Computed values

Task: estimate the HSE06 result for ScHfIrCo (space group F-43m).
Answer: magnetic moment 0.3 Bohr magnetons per atom

Task: estimate the PBEsol result for the (110) face of CoPt (space group I41/amd) (9.2 Å thick layer).
Answer: magnetic moment 1.2 Bohr magnetons per atom

Q: What does MVS give for the (0001) face of VPd3 (space group P63/mmc) (6.6 Å thick layer)?
A: The magnetic moment is 0.5 Bohr magnetons per atom.

Task: estimate the r2SCAN result for FeCo4PdPt5Cu (space group Pm).
Answer: magnetic moment 1.1 Bohr magnetons per atom